formula, symmetry, method, result
CeRhGe3, I4mm, DFT-r2SCAN, magnetic moment per atom 0.00 μ_B/atom
Ag5Al2, C2/m, DFT-r2SCAN, avg. Bader vol. (Ag) 18.5 Å^3; avg. Bader vol. (Al) 11.8 Å^3
Ti2VPt, P4/mmm, DFT-r2SCAN, magnetic moment per atom 0.00 μ_B/atom
Pt2B, P63/mmc, DFT-r2SCAN, EFG Vzz (B) -0.26 ×10²¹ V/m²; (Vxx − Vyy)/Vzz at the B site 0.00; absolute value of the nuclear quadrupole coupling constant of boron 0.256 MHz; highest nuclear quadrupole resonance frequency of boron 0.128 MHz
Sc4ZrPt5, P4/mmm, DFT-r2SCAN, absorptive part of the interband relative permittivity at 3 eV 2.6; absorptive part of the interband relative permittivity at 5 eV 19
HfTi2Si, Cmcm, DFT-r2SCAN, absolute value of the nuclear quadrupole coupling constant of titanium 8.57 MHz; highest nuclear quadrupole resonance frequency of titanium 1.81 MHz; EFG Vzz (Si) -0.73 ×10²¹ V/m²; (Vxx − Vyy)/Vzz at the Si site 0.32
HfNi4Al3, P4/mmm, DFT-r2SCAN, DOS(EF) 0.47 per eV per atom
GaVMoO6, P42nm, DFT-HSE06, magnitude of the largest V magnetic moment within atomic spheres 0.83 μB; magnitude of the largest Mo magnetic moment within atomic spheres 0.53 μB